amorphous multicomponent oxide with In, Ga and Zn cations in a mole ratio of 2:1:3, O atom (bonded to 1 In, 1 Ga and 1 Zn; 2.71 Å from the defect) at interstitial H (charge -1; as H on metal; nearest metals Ga at 1.6 Å, Zn at 1.9 Å, Zn at 3.1 Å, In at 3.2 Å and In at 3.3 Å); r²SCAN (remark: not checked against measurements; a learned potential made the glass; usually not the lowest form at this charge; includes a lasting rearrangement of the glass; without the cell's charged background, about 0.2 eV higher per unit of positive charge; with the core hole its sign may differ); O 1s binding energy shift in the initial-state approximation, relative to the O mean in the pristine film -0.38 eV; O 1s binding energy shift without final-state effects, relative to the same atom in the absence of the defect -0.15 eV
indium zinc oxide (amorphous, 2 In per 1 Zn), O atom (bonded to 3 In and 1 Zn; 3.04 Å from the defect) at interstitial H (charge -1; as a hydroxyl; nearest metals In at 2.5 Å, Zn at 2.5 Å, In at 2.6 Å, In at 2.7 Å and In at 3.0 Å); r²SCAN (remark: not checked against measurements; a learned potential made the glass; it may ionize in a larger cell; metals trap two of the electrons, and in HSE06 such forms are almost never as stable as charge +1; without the cell's charged background, about 0.2 eV higher per unit of positive charge; with the core hole its sign may differ); O 1s binding energy shift in the initial-state approximation, relative to the O mean in the pristine film -0.41 eV; O 1s binding energy shift without final-state effects, relative to the same atom in the absence of the defect -0.28 eV
amorphous multicomponent oxide with In, Ga and Zn cations in a mole ratio of 2:1:2, O atom (bonded to 2 Ga and 2 Zn; 2.37 Å from the defect) at interstitial H (charge -1; as H on metal; nearest metals Zn at 1.6 Å, Ga at 1.8 Å, In at 2.8 Å, In at 3.1 Å and In at 3.3 Å); r²SCAN (remark: not checked against measurements; a learned potential made the glass; usually not the lowest form at this charge; without the cell's charged background, about 0.2 eV higher per unit of positive charge; with the core hole its sign may differ); O 1s binding energy shift in the initial-state approximation, relative to the O mean in the pristine film -0.17 eV; O 1s binding energy shift without final-state effects, relative to the same atom in the absence of the defect -0.33 eV
amorphous Ga-Zn oxide (Ga:Zn = 2:1), O atom (bonded to 1 Ga and 2 Zn; 3.24 Å from the defect) at an O vacancy (charge 0; the missing O was bonded to 2 Ga and 1 Zn; nearest metals Ga at 1.5 Å, Ga at 1.7 Å, Zn at 2.6 Å, Zn at 3.2 Å and Ga at 3.6 Å); r²SCAN (remark: not checked against measurements; a learned potential made the glass; with the core hole its sign may differ); O 1s binding energy shift in the initial-state approximation, relative to the O mean in the pristine film -0.23 eV; O 1s binding energy shift without final-state effects, relative to the same atom in the absence of the defect 0.20 eV
gallium zinc oxide (amorphous, 5 Ga per 1 Zn), O atom (bonded to 3 Ga; 3.12 Å from the defect) at an O vacancy (charge +2; the missing O was bonded to 3 Ga; nearest metals Ga at 1.5 Å, Ga at 2.0 Å, Ga at 2.8 Å, Ga at 3.0 Å and Ga at 3.4 Å); r²SCAN (remark: not checked against measurements; a learned potential made the glass; without the cell's charged background, about 0.2 eV higher per unit of positive charge; with the core hole its sign may differ); O 1s binding energy shift in the initial-state approximation, relative to the O mean in the pristine film -0.43 eV; O 1s binding energy shift without final-state effects, relative to the same atom in the absence of the defect -0.41 eV
indium gallium oxide (amorphous, 1 In per 1 Ga), O atom (bonded to 2 In and 1 Ga; 3.71 Å from the defect) at interstitial H (charge -1; as a hydroxyl; nearest metals Ga at 2.6 Å, In at 2.6 Å, In at 2.6 Å, Ga at 3.1 Å and In at 3.2 Å); r²SCAN (remark: not checked against measurements; a learned potential made the glass; it may ionize in a larger cell; metals trap two of the electrons, and in HSE06 such forms are almost never as stable as charge +1; includes a lasting rearrangement of the glass; without the cell's charged background, about 0.2 eV higher per unit of positive charge; with the core hole its sign may differ); O 1s binding energy shift in the initial-state approximation, relative to the O mean in the pristine film -0.11 eV; O 1s binding energy shift without final-state effects, relative to the same atom in the absence of the defect 0.12 eV
amorphous InGaZnO4 cooled from the melt at 3 K/ps, O atom (neighbours Ga at 1.82 Å (which has 4 O), Ga at 2.07 Å (4 O), In at 2.12 Å (6 O); 3.53 Å from the defect) at an O vacancy holding one H (charge -1; as H on metal; the missing O was bonded to 1 In, 1 Ga and 2 Zn; nearest metals Zn at 1.3 Å, Ga at 1.9 Å, Zn at 1.9 Å, In at 2.6 Å and Ga at 3.2 Å); r²SCAN (remark: not checked against measurements; a learned potential made the glass; it may ionize in a larger cell; metals trap two of the electrons, and in HSE06 such forms are almost never as stable as charge +1; without the cell's charged background, about 0.2 eV higher per unit of positive charge; with the core hole its sign may differ); O 1s binding energy shift in the initial-state approximation, relative to the O mean in the pristine film -0.12 eV; O 1s binding energy shift without final-state effects, relative to the same atom in the absence of the defect -0.37 eV
amorphous multicomponent oxide with In, Ga and Zn cations in a mole ratio of 2:3:1, O atom (bonded to 3 In and 1 Ga; to 2 In and 1 Ga without the defect; 3.74 Å from the defect) at an O vacancy (charge 0; the missing O was bonded to 2 In, 1 Ga and 1 Zn; nearest metals Zn at 1.6 Å, Ga at 1.7 Å, In at 2.4 Å, In at 2.6 Å and In at 3.5 Å); r²SCAN (remark: not checked against measurements; a learned potential made the glass; with the core hole its sign may differ); O 1s binding energy shift in the initial-state approximation, relative to the O mean in the pristine film 0.56 eV; O 1s binding energy shift without final-state effects, relative to the same atom in the absence of the defect 0.20 eV
amorphous multicomponent oxide with In, Ga and Zn cations in a mole ratio of 4:1:1, O atom (bonded to 3 In and 1 Zn; 2.60 Å from the defect) at an O vacancy with one H 3.6 Å away (charge -1; as H on metal; the missing O was bonded to 2 In, 1 Ga and 1 Zn; the metals nearest to the vacant site are Zn at 1.8 Å, In at 1.8 Å, Zn at 2.5 Å, In at 2.7 Å and In at 3.5 Å); r²SCAN (remark: not checked against measurements; a learned potential made the glass; it may ionize in a larger cell; metals trap two of the electrons, and in HSE06 such forms are almost never as stable as charge +1; without the cell's charged background, about 0.2 eV higher per unit of positive charge; with the core hole its sign may differ); O 1s binding energy shift in the initial-state approximation, relative to the O mean in the pristine film 0.06 eV; O 1s binding energy shift without final-state effects, relative to the same atom in the absence of the defect 0.18 eV
indium zinc oxide (amorphous, 1 In per 2 Zn), O atom (bonded to 2 In and 2 Zn; to 2 In and 3 Zn without the defect; 1.97 Å from the defect) at interstitial H (charge +1; as a hydroxyl; nearest metals Zn at 2.5 Å, Zn at 2.5 Å, Zn at 2.7 Å, Zn at 2.7 Å and In at 2.8 Å); r²SCAN (remark: not checked against measurements; a learned potential made the glass; without the cell's charged background, about 0.2 eV higher per unit of positive charge; with the core hole its sign may differ); O 1s binding energy shift in the initial-state approximation, relative to the O mean in the pristine film 0.31 eV; O 1s binding energy shift without final-state effects, relative to the same atom in the absence of the defect 0.39 eV
amorphous In-Ga-Zn oxide (In:Ga:Zn = 3:2:1), O atom (bonded to 2 In and 1 Ga; 3.27 Å from the defect) at an O vacancy holding one H (charge +1; as H on metal; the missing O was bonded to 2 In and 2 Ga; nearest metals Ga at 1.8 Å, Ga at 2.1 Å, In at 2.5 Å, In at 2.6 Å and In at 3.6 Å); r²SCAN (remark: not checked against measurements; a learned potential made the glass; without the cell's charged background, about 0.2 eV higher per unit of positive charge; with the core hole its sign may differ); O 1s binding energy shift in the initial-state approximation, relative to the O mean in the pristine film -0.80 eV; O 1s binding energy shift without final-state effects, relative to the same atom in the absence of the defect 0.12 eV
gallium zinc oxide (amorphous, 1 Ga per 5 Zn), O atom (bonded to 4 Zn; 3.01 Å from the defect) at interstitial H (charge -1; as H on metal; nearest metals Zn at 1.6 Å, Zn at 1.7 Å, Zn at 3.1 Å, Zn at 3.5 Å and Ga at 3.5 Å); r²SCAN (remark: not checked against measurements; a learned potential made the glass; usually not the lowest form at this charge; includes a lasting rearrangement of the glass; without the cell's charged background, about 0.2 eV higher per unit of positive charge; with the core hole its sign may differ); O 1s binding energy shift in the initial-state approximation, relative to the O mean in the pristine film -0.31 eV; O 1s binding energy shift without final-state effects, relative to the same atom in the absence of the defect 0.14 eV
amorphous In-Ga-Zn oxide (In:Ga:Zn = 1:3:6), O atom (bonded to 2 Ga and 1 Zn; 2.49 Å from the defect) at an O vacancy (charge +2; the missing O was bonded to 2 Ga and 1 Zn; nearest metals Ga at 1.6 Å, Ga at 2.0 Å, Zn at 2.4 Å, Ga at 3.3 Å and Zn at 3.3 Å); r²SCAN (remark: not checked against measurements; a learned potential made the glass; includes a lasting rearrangement of the glass; without the cell's charged background, about 0.2 eV higher per unit of positive charge; with the core hole its sign may differ); O 1s binding energy shift in the initial-state approximation, relative to the O mean in the pristine film -0.02 eV; O 1s binding energy shift without final-state effects, relative to the same atom in the absence of the defect 0.17 eV
gallium zinc oxide (amorphous, 1 Ga per 1 Zn), O atom (bonded to 2 Ga and 1 Zn; 3.19 Å from the defect) at an O vacancy (charge +2; the missing O was bonded to 2 Ga and 1 Zn; nearest metals Ga at 2.0 Å, Ga at 2.4 Å, Zn at 2.7 Å, Ga at 3.5 Å and Ga at 3.7 Å); r²SCAN (remark: not checked against measurements; a learned potential made the glass; without the cell's charged background, about 0.2 eV higher per unit of positive charge; with the core hole its sign may differ); O 1s binding energy shift in the initial-state approximation, relative to the O mean in the pristine film 0.53 eV; O 1s binding energy shift without final-state effects, relative to the same atom in the absence of the defect 0.28 eV
amorphous multicomponent oxide with In, Ga and Zn cations in a mole ratio of 3:1:1, O atom (of a hydroxyl; neighbours In at 2.12 Å (which has 6 O), In at 2.25 Å (5 O), In at 2.61 Å (6 O); H at 0.978 Å; 0.98 Å from the defect) at an O vacancy holding two H (charge +2; as one H on metal and a hydroxyl; the missing O was bonded to 1 In and 2 Ga; nearest metals Ga at 1.9 Å, Ga at 2.2 Å, In at 2.8 Å, In at 3.4 Å and In at 3.5 Å); r²SCAN (remark: not checked against measurements; a learned potential made the glass; without the cell's charged background, about 0.2 eV higher per unit of positive charge; with the core hole its sign may differ); O 1s binding energy shift in the initial-state approximation, relative to the O mean in the pristine film 0.67 eV; O 1s binding energy shift without final-state effects, relative to the same atom in the absence of the defect 1.59 eV
amorphous In-Ga oxide (In:Ga = 1:2), O atom (bonded to 3 Ga; 3.11 Å from the defect) at an O vacancy (charge 0; the missing O was bonded to 3 Ga; nearest metals Ga at 1.5 Å, Ga at 1.5 Å, Ga at 2.4 Å, Ga at 3.0 Å and Ga at 3.0 Å); r²SCAN (remark: not checked against measurements; a learned potential made the glass; with the core hole its sign may differ); O 1s binding energy shift in the initial-state approximation, relative to the O mean in the pristine film 0.23 eV; O 1s binding energy shift without final-state effects, relative to the same atom in the absence of the defect 0.04 eV
indium gallium oxide (amorphous, 1 In per 5 Ga), O atom (bonded to 1 In and 2 Ga; 2.61 Å from the defect) at an O vacancy (charge +2; the missing O was bonded to 3 Ga; nearest metals Ga at 2.2 Å, Ga at 2.3 Å, Ga at 2.3 Å, Ga at 3.4 Å and In at 3.4 Å); r²SCAN (remark: not checked against measurements; a learned potential made the glass; without the cell's charged background, about 0.2 eV higher per unit of positive charge; with the core hole its sign may differ); O 1s binding energy shift in the initial-state approximation, relative to the O mean in the pristine film 0.07 eV; O 1s binding energy shift without final-state effects, relative to the same atom in the absence of the defect 0.50 eV
Ga2O3 with an amorphous structure, O atom (neighbours Ga at 1.91 Å (which has 4 O), Ga at 1.93 Å (5 O), Ga at 2.24 Å (5 O), Ga at 2.27 Å (5 O); 1.55 Å from the defect) at an O vacancy (charge +2; the missing O was bonded to 3 Ga; nearest metals Ga at 1.7 Å, Ga at 2.0 Å, Ga at 2.8 Å, Ga at 3.3 Å and Ga at 3.3 Å); r²SCAN (remark: not checked against measurements; a learned potential made the glass; includes a lasting rearrangement of the glass; without the cell's charged background, about 0.2 eV higher per unit of positive charge; with the core hole its sign may differ); O 1s binding energy shift in the initial-state approximation, relative to the O mean in the pristine film 0.44 eV; O 1s binding energy shift without final-state effects, relative to the same atom in the absence of the defect 0.63 eV
amorphous multicomponent oxide with In, Ga and Zn cations in a mole ratio of 5:1:3, O atom (bonded to 2 In and 2 Zn; 2.98 Å from the defect) at an O vacancy holding one H (charge -1; as H on metal; the missing O was bonded to 3 In and 1 Zn; nearest metals In at 2.0 Å, In at 2.0 Å, Zn at 2.3 Å, In at 2.5 Å and In at 3.7 Å); r²SCAN (remark: not checked against measurements; a learned potential made the glass; it may ionize in a larger cell; metals trap two of the electrons, and in HSE06 such forms are almost never as stable as charge +1; without the cell's charged background, about 0.2 eV higher per unit of positive charge; with the core hole its sign may differ); O 1s binding energy shift in the initial-state approximation, relative to the O mean in the pristine film -0.32 eV; O 1s binding energy shift without final-state effects, relative to the same atom in the absence of the defect 0.00 eV
indium gallium oxide (amorphous, 2 In per 1 Ga), O atom (bonded to 3 In and 1 Ga; 3.71 Å from the defect) at an O vacancy holding one H (charge -1; as H on metal; the missing O was bonded to 2 In and 1 Ga; nearest metals Ga at 1.8 Å, In at 2.0 Å, In at 2.4 Å, In at 3.4 Å and In at 3.5 Å); r²SCAN (remark: not checked against measurements; a learned potential made the glass; it may ionize in a larger cell; metals trap two of the electrons, and in HSE06 such forms are almost never as stable as charge +1; includes a lasting rearrangement of the glass; without the cell's charged background, about 0.2 eV higher per unit of positive charge; with the core hole its sign may differ); O 1s binding energy shift in the initial-state approximation, relative to the O mean in the pristine film -0.39 eV; O 1s binding energy shift without final-state effects, relative to the same atom in the absence of the defect 0.09 eV
amorphous multicomponent oxide with In, Ga and Zn cations in a mole ratio of 3:1:2, O atom (bonded to 1 Ga and 3 Zn; 3.06 Å from the defect) at an O vacancy holding two H (charge 0; as two H on metals; the missing O was bonded to 2 In, 1 Ga and 1 Zn; nearest metals In at 2.0 Å, In at 2.2 Å, Ga at 2.3 Å, Zn at 2.8 Å and Ga at 3.3 Å); r²SCAN (remark: not checked against measurements; a learned potential made the glass; includes a lasting rearrangement of the glass; with the core hole its sign may differ); O 1s binding energy shift in the initial-state approximation, relative to the O mean in the pristine film 0.21 eV; O 1s binding energy shift without final-state effects, relative to the same atom in the absence of the defect 0.34 eV
amorphous In-Ga-Zn oxide (In:Ga:Zn = 1:4:1), O atom (bonded to 1 In, 1 Ga and 2 Zn; 3.32 Å from the defect) at an O vacancy holding one H (charge -1; as H on metal; the missing O was bonded to 2 Ga; nearest metals Ga at 1.9 Å, Ga at 2.3 Å, Zn at 2.6 Å, Ga at 2.9 Å and Zn at 3.0 Å); r²SCAN (remark: not checked against measurements; a learned potential made the glass; metals trap two of the electrons, and in HSE06 such forms are almost never as stable as charge +1; without the cell's charged background, about 0.2 eV higher per unit of positive charge; with the core hole its sign may differ); O 1s binding energy shift in the initial-state approximation, relative to the O mean in the pristine film -0.40 eV; O 1s binding energy shift without final-state effects, relative to the same atom in the absence of the defect 0.08 eV
gallium zinc oxide (amorphous, 1 Ga per 2 Zn), O atom (bonded to 1 Ga and 2 Zn; to 1 Ga and 3 Zn without the defect; 3.24 Å from the defect) at interstitial H (charge -1; as a hydroxyl; nearest metals Ga at 2.5 Å, Zn at 2.6 Å, Zn at 2.7 Å, Zn at 2.8 Å and Ga at 2.8 Å); r²SCAN (remark: not checked against measurements; a learned potential made the glass; metals trap two of the electrons, and in HSE06 such forms are almost never as stable as charge +1; without the cell's charged background, about 0.2 eV higher per unit of positive charge; with the core hole its sign may differ); O 1s binding energy shift in the initial-state approximation, relative to the O mean in the pristine film -0.62 eV; O 1s binding energy shift without final-state effects, relative to the same atom in the absence of the defect -0.62 eV
indium zinc oxide (amorphous, 1 In per 1 Zn), O atom (bonded to 3 In and 1 Zn; 3.48 Å from the defect) at interstitial H (charge -1; as a hydroxyl; nearest metals In at 2.5 Å, In at 2.5 Å, In at 2.7 Å, Zn at 2.8 Å and In at 2.9 Å); r²SCAN (remark: not checked against measurements; a learned potential made the glass; it may ionize in a larger cell; metals trap two of the electrons, and in HSE06 such forms are almost never as stable as charge +1; without the cell's charged background, about 0.2 eV higher per unit of positive charge; with the core hole its sign may differ); O 1s binding energy shift in the initial-state approximation, relative to the O mean in the pristine film 0.03 eV; O 1s binding energy shift without final-state effects, relative to the same atom in the absence of the defect 0.12 eV
indium zinc oxide (amorphous, 5 In per 1 Zn), O atom (neighbours In at 2.06 Å (which has 6 O), In at 2.07 Å (6 O), In at 2.20 Å (6 O)), defect-free quenched configuration #3; r²SCAN (remark: not checked against measurements; a learned potential made the glass); O 1s binding energy shift in the initial-state approximation, relative to the O mean in the pristine film -0.52 eV
indium gallium oxide (amorphous, 3 In per 1 Ga), O atom (of a hydroxyl; neighbours In at 2.14 Å (which has 6 O), In at 2.24 Å (6 O); H at 0.982 Å; 0.98 Å from the defect) at interstitial H (charge -1; as a hydroxyl; nearest metals In at 2.6 Å, In at 2.6 Å, In at 2.7 Å, In at 2.7 Å and In at 3.1 Å); r²SCAN (remark: not checked against measurements; a learned potential made the glass; metals trap two of the electrons, and in HSE06 such forms are almost never as stable as charge +1; includes a lasting rearrangement of the glass; without the cell's charged background, about 0.2 eV higher per unit of positive charge; with the core hole its sign may differ); O 1s binding energy shift in the initial-state approximation, relative to the O mean in the pristine film 0.47 eV; O 1s binding energy shift without final-state effects, relative to the same atom in the absence of the defect 0.93 eV
amorphous In-Ga-Zn oxide (In:Ga:Zn = 1:2:1), O atom (neighbours Ga at 1.82 Å (which has 4 O), Ga at 1.87 Å (4 O), In at 2.24 Å (6 O); 2.72 Å from the defect) at an O vacancy holding one H (charge +1; as H on metal; the missing O was bonded to 2 Ga and 1 Zn; nearest metals Ga at 1.6 Å, Zn at 2.6 Å, Ga at 2.7 Å, Ga at 2.9 Å and Ga at 3.1 Å); r²SCAN (remark: not checked against measurements; a learned potential made the glass; without the cell's charged background, about 0.2 eV higher per unit of positive charge; with the core hole its sign may differ); O 1s binding energy shift in the initial-state approximation, relative to the O mean in the pristine film 0.49 eV; O 1s binding energy shift without final-state effects, relative to the same atom in the absence of the defect 0.51 eV
amorphous multicomponent oxide with In, Ga and Zn cations in a mole ratio of 5:1:6, O atom (bonded to 2 In and 2 Zn; 2.21 Å from the defect) at an O vacancy (charge +2; the missing O was bonded to 2 In and 2 Zn; nearest metals Zn at 2.1 Å, In at 2.2 Å, In at 2.3 Å, Zn at 2.4 Å and Zn at 3.2 Å); r²SCAN (remark: not checked against measurements; a learned potential made the glass; without the cell's charged background, about 0.2 eV higher per unit of positive charge; with the core hole its sign may differ); O 1s binding energy shift in the initial-state approximation, relative to the O mean in the pristine film 0.49 eV; O 1s binding energy shift without final-state effects, relative to the same atom in the absence of the defect 0.77 eV
indium zinc oxide (amorphous, 1 In per 5 Zn), O atom (bonded to 2 In and 2 Zn; 2.98 Å from the defect) at interstitial H (charge +1; as a hydroxyl; nearest metals Zn at 2.4 Å, Zn at 2.4 Å, Zn at 2.5 Å, Zn at 2.6 Å and Zn at 2.7 Å); r²SCAN (remark: not checked against measurements; a learned potential made the glass; includes a lasting rearrangement of the glass; without the cell's charged background, about 0.2 eV higher per unit of positive charge; with the core hole its sign may differ); O 1s binding energy shift in the initial-state approximation, relative to the O mean in the pristine film 0.03 eV; O 1s binding energy shift without final-state effects, relative to the same atom in the absence of the defect -0.17 eV
indium zinc oxide (amorphous, 1 In per 3 Zn), O atom (bonded to 2 In and 2 Zn; 3.15 Å from the defect) (the higher in shift of 2 such) at an O vacancy holding one H (charge -1; as H on metal; the missing O was bonded to 2 In and 1 Zn; nearest metals Zn at 1.9 Å, In at 2.1 Å, In at 2.2 Å, Zn at 2.6 Å and Zn at 2.9 Å); r²SCAN (remark: not checked against measurements; a learned potential made the glass; it may ionize in a larger cell; metals trap two of the electrons, and in HSE06 such forms are almost never as stable as charge +1; without the cell's charged background, about 0.2 eV higher per unit of positive charge; with the core hole its sign may differ); O 1s binding energy shift in the initial-state approximation, relative to the O mean in the pristine film 0.26 eV; O 1s binding energy shift without final-state effects, relative to the same atom in the absence of the defect 0.04 eV
In2O3 with an amorphous structure, O atom (bonded to 4 In; 3.02 Å from the defect) at an O vacancy with one H 2.6 Å away (charge -1; as H on metal; the missing O was bonded to 4 In; the metals nearest to the vacant site are In at 1.8 Å, In at 2.1 Å, In at 2.3 Å, In at 3.0 Å and In at 3.9 Å); r²SCAN (remark: not checked against measurements; a learned potential made the glass; it may ionize in a larger cell; metals trap two of the electrons, and in HSE06 such forms are almost never as stable as charge +1; without the cell's charged background, about 0.2 eV higher per unit of positive charge; with the core hole its sign may differ); O 1s binding energy shift in the initial-state approximation, relative to the O mean in the pristine film 0.48 eV; O 1s binding energy shift without final-state effects, relative to the same atom in the absence of the defect 0.02 eV
amorphous multicomponent oxide with In, Ga and Zn cations in a mole ratio of 1:1:2, O atom (bonded to 1 In and 3 Zn; 3.57 Å from the defect) at an O vacancy with one H 2.4 Å away (charge -1; as H on metal; the missing O was bonded to 1 In, 1 Ga and 2 Zn; the metals nearest to the vacant site are Zn at 1.5 Å, Zn at 1.6 Å, In at 2.0 Å, Ga at 3.0 Å and Ga at 3.6 Å); r²SCAN (remark: not checked against measurements; a learned potential made the glass; it may ionize in a larger cell; metals trap two of the electrons, and in HSE06 such forms are almost never as stable as charge +1; includes a lasting rearrangement of the glass; without the cell's charged background, about 0.2 eV higher per unit of positive charge; with the core hole its sign may differ); O 1s binding energy shift in the initial-state approximation, relative to the O mean in the pristine film 0.07 eV; O 1s binding energy shift without final-state effects, relative to the same atom in the absence of the defect -0.05 eV